First-principles data

Rb2NaRuF6 (Fm-3m), (110) surface, 6.0 Å film
functional: r2SCAN+D3(BJ)
remark: doubtful: the reference from which the result counts may be unsound
surface energy σ: 0.5 J/m²

tetragonal CuRh8 (I4/mmm), (110) surface, 11.3 Å film
functional: r2SCAN+D3(BJ)
surface energy σ: 3.0 J/m²